Calculated properties

Compound & Functional & Remark & Result \\
\hline
cubic Nb$_3$Pt(100)/rhombohedral InF$_3$(10$\bar{1}$4) junction & r2SCAN+rVV10 & this method failed a lab check: work of separation & work of separation 2.84 J/m2 \\
Fm-3m Cu(100) on I-42m Cu2HgGeS4(001) & r2SCAN+rVV10 & - & shortest nearest-neighbor distance across the interface 2.39 Å; interfacial dipole energy 0.303 eV \\